DFT results

With vdW-DF-C09, we obtain for SrPd$_{2}$P$_{4}$ (I4/mmm) a mean atomic volume of 19.4 Å3/atom.

With PBEsol, we obtain for MgZnCdSe$_{2}$Te (Cmc2$_{1}$) a mean atomic volume of 27.4 Å3/atom.

Calculations on TlO$_{3}$Br (R3m) with HSE06 yield a mean atomic volume of 19.3 Å3/atom.

Calculations on ordered PbIn$_{1.5}$Ga$_{0.5}$O$_{4}$ (R$\bar{3}$m) with PBEsol yield a mean atomic volume of 14.4 Å3/atom.

With SevenNet-0 (machine-learned potential), we obtain for MnIn (P4/mmm) a mean atomic volume of 17.9 Å3/atom.

Calculations on Hf3Co2Cu3 (P-62m) with r2SCAN yield a mean atomic volume of 15.2 Å3/atom.

With PBEsol, we obtain for HfNb$_{2}$WC$_{4}$ (Cm) a mean atomic volume of 11.0 Å3/atom.

With SevenNet-l3i5 (machine-learned potential), we obtain for Ca3Ni2O6 (I4/mmm) a mean atomic volume of 12.4 Å3/atom.

With r2SCAN, we obtain for V$_{8}$Al (C2/m) a mean atomic volume of 13.6 Å3/atom.

With r2SCAN+D4, we obtain for In2BiTe (Cmcm) a mean atomic volume of 32.7 Å3/atom.

Calculations on TaWSiC$_{3}$ (Cm) with r2SCAN yield a mean atomic volume of 12.4 Å3/atom.

Calculations on In3GaAs4 (P3m1) with r2SCAN yield a mean atomic volume of 27.1 Å3/atom.

Calculations on ordered Cs$_{2}$PdTe$_{1.5}$Se$_{0.5}$ (Pm) with HSE06 yield a mean atomic volume of 37.2 Å3/atom.

With r2SCAN, we obtain for Pd3PtCu2Al2 (Fmm2) a mean atomic volume of 13.6 Å3/atom.

Calculations on BeZnGe$_{2}$As$_{4}$ (I$\bar{4}$) with HSE06 yield a mean atomic volume of 21.2 Å3/atom.

With HSE06, we obtain for Na$_{2}$Li$_{2}$ZrS$_{4}$ (C2/m) a mean atomic volume of 21.0 Å3/atom.

Calculations on Cs5AuAs2 (R-3m) with PBEsol yield a mean atomic volume of 38.4 Å3/atom.

With MACE-MPA-0 (machine-learned potential), we obtain for CoPdAs$_{6}$ (C2/m) a mean atomic volume of 19.2 Å3/atom.

With BEEF-vdW, we obtain for B$_{4}$AlSb$_{2}$PAs$_{2}$ (Imm2) a mean atomic volume of 17.1 Å3/atom.

Calculations on ZrVAg (P4/nmm) with PBEsol yield a mean atomic volume of 17.2 Å3/atom.

Calculations on Sc$_{3}$Ni$_{3}$LiZn$_{2}$Al$_{3}$ (Imm2) with PET-OMat-S (machine-learned potential) yield a mean atomic volume of 14.8 Å3/atom.

Calculations on RbCaVI$_{4}$Cl$_{2}$ (C2) with PBEsol yield a mean atomic volume of 38.0 Å3/atom.

With PET-OMat-S (machine-learned potential), we obtain for NbCu$_{4}$ (I4/m) a mean atomic volume of 13.2 Å3/atom.

Calculations on HfSTe (P2/m) with BEEF-vdW yield a mean atomic volume of 28.7 Å3/atom.